Calculated properties

Q: What does PET-OMat-S (machine-learned potential) give for Hf1 Mo1 N6 Ti3 Zr1 (Cm)?
A: The compression modulus is 255 GPa.

Q: What does r2SCAN+rVV10 give for a neutral Ni-site vacancy (next to 1 Au, 3 Cu, 6 Ni and 4 Sn) in Au1 Cu1 Ni4 Sn2 (R-3m) (supercell size: 32 atoms)?
A: The DOS near EF (about ±0.4 eV) is 0.487 states/eV per atom.

As measured, Si (Fd-3m) has a band gap of 1.12 eV (cubic, 298 K).
Q: What does HSEsol give for c-Si?
A: The calculated bandgap energy is 1.1 eV.

Task: estimate the DFT-PBE result for Al1 Ga3 Sb4 (Cm).
Answer: compression modulus 45 GPa

Q: What does DFT-PBE give for neutral Ti on the Hf site in Hf1 O6 Sr2 Ti1 (I4/m) (supercell size: 40 atoms)?
A: The average outward displacement of the defect's nearest neighbors is -0.069 Å and the max. displacement of host atoms is 0.139 Å.

Q: What does optB88-vdW give for As incorporated on the S sublattice in a sheet of Mo1 S2 (on 1 of 24 sublattice sites)?
A: The work function is 6.0 eV.

Task: estimate the PET-OMat-S+D3(BJ) (machine-learned potential) result for Bi2Sb2SeTe5 (P2/m).
Answer: V/N 32 Å³ per atom

Task: estimate the PW91 result for Li3 P1 S4(100) surface (I-42m) (slab thickness = 5.5 Å).
Answer: VBM depth below vacuum 5.7 eV

Task: estimate the DFT-r2SCAN result for Cl6 Cs1 Pt1 Rb1 (F-43m).
Answer: me* 0.83 m_e

Q: What does DFT-r2SCAN give for a neutral Ni-on-Zn antisite (6-fold site) in Ni3Zn2O8 (P63mc) (26-atom cell, from the pure elements)?
A: The E_f is 0.4 eV.

Q: What does DFT-PBEsol give for a sheet of HfSeTe?
A: The lattice constant a is 3.798 Å and the out-of-plane distance between the outermost atoms is 3.338 Å.

Task: estimate the HSE06@PBE result for antifluorite Mg2Si(110) surface (slab thickness = 11.2 Å).
Answer: E_vac − E_CBM 3.5 eV

Q: What does DFT (LDA) give for the (100) surface of TaV (Cmmm) (6.4 Å film)?
A: The calculated bandgap energy is 0.0 eV.

Task: estimate the DFT-r2SCAN result for Mg1 S4 Se1 Zn4 (R3m).
Answer: V/N 21 Å³ per atom

Task: estimate the PBE+D3(BJ) result for a neutral Se-on-S antisite (site 3 of 3) in Nb2W2S3Se5 (P3m1) (36-atom cell, from the pure elements).
Answer: E_f 0.5 eV

Task: estimate the DFT-PBE result for Mo incorporated on the In sublattice in Ga1 In1 O3 (R32) (on 1 of 8 sublattice sites).
Answer: lattice constant a 5.340 Å, lattice constant c 14.09 Å, mean dopant-site bond length (CN = 6) 2.123 Å and volume change per atom -0.382 %

Q: What does DFT-PBEsol give for Sb substituting for Ge in WGeSi (I4mm) (20% Sb)?
A: The DOS near EF (about ±0.4 eV) is 0.222 states/eV per atom.

Q: What does revPBE give for a sheet of Fe1 Se1 (P4/nmm) (2L) (remark: doubtful)?
A: The DOS near EF (about ±0.2 eV) is 0.731 states/eV per atom.

Q: What does DFT (LDA) give for C1 N2 Nb1 W2 (P-6m2)?
A: The compression modulus is 402 GPa.

Q: What does DFT-PBE give for Ag1 Al1(10-10) surface (P-3m1) (slab thickness = 5.1 Å) (remark: doubtful)?
A: The DOS near EF (about ±0.2 eV) is 0.388 states/eV per atom.

Q: What does DFT-r2SCAN give for Cu substituting for Au (next to 9 Au and 3 Sn) in Au5Sn (R32) (20% Cu)?
A: The DOS near EF (about ±0.4 eV) is 0.258 states/eV per atom.

Q: What does revPBE give for WMo3N4 (P-6m2)?
A: The DOS near EF (about ±0.4 eV) is 0.388 states/eV per atom.

Task: estimate the DFT-PBEsol result for the (11-20) surface of Pb5S2Se2Te (R-3m) (8.6 Å film).
Answer: mean nearest-neighbour (NN) spacing 2.811 Å, slab thickness between the outermost nuclei 7.079 Å and minimum distance between any two atoms 2.727 Å

Q: What does DFT-HSE06 give for the (11-20) surface of GaAl3As3Bi (R3m) (8.3 Å film)?
A: The E_vac − E_CBM is 3.8 eV.

Q: What does DFT-PBE give for the (10-10) surface of Ir2AlSi2 (P-3m1) (10.7 Å film)?
A: The work function is 4.9 eV.

Q: What does MACE-MPA-0+D3(BJ) (machine-learned potential) give for orthorhombic CaCl2(010) surface (Pnnm) (slab thickness = 16.0 Å)?
A: The surface energy γ is 0.4 J m⁻².

Q: What does DFT-PBE give for Ge1 Ni1 Pd1 Si1(100) surface (Pmn21) (slab thickness = 6.7 Å)?
A: The mean nearest-neighbour (NN) spacing is 2.335 Å, the slab thickness between the outermost nuclei is 5.001 Å and the minimum distance between any two atoms is 2.217 Å.

Task: estimate the PET-OMat-S (machine-learned potential) result for Be incorporated on the Ga sublattice (next to 3 As and 1 P) in As2 Ga3 P1 (P3m1) (on 1 of 12 sublattice sites).
Answer: substitutional energy 0.4 eV

Task: estimate the PBE+D3(BJ) result for Bi incorporated on the Te sublattice in Hf1 Se2 Te2 W1 (P-6m2) (on 1 of 8 sublattice sites).
Answer: DOS near EF (about ±0.4 eV) 0.431 states/eV per atom

Task: estimate the PBE+D3(BJ) result for a sheet of Li2 O3 Te1 (C2/c) (layer number N = 1).
Answer: mean nearest-neighbour (NN) spacing 1.896 Å, out-of-plane distance between the outermost atoms 4.361 Å, lattice constant a 5.109 Å and b-axis lattice constant 9.508 Å

Task: estimate the DFT-PBE result for a neutral vanadium-site vacancy in C2 Ta1 V1 (P4/mmm) (32-atom cell, μi = μi(pure element)).
Answer: E_f 3.9 eV

Q: What does DFT-PBE give for Zn incorporated on the Al sublattice in Al1 Ba1 Ge1 (P-6m2) (1 in every 8, with +2.25% equibiaxial strain parallel to (0001) in the ordered crystal's frame)?
A: The lattice constant a is 4.482 Å, the lattice constant c is 5.087 Å, the mean dopant-site bond length (CN = 3) is 2.570 Å and the volume change per atom is -0.419 %.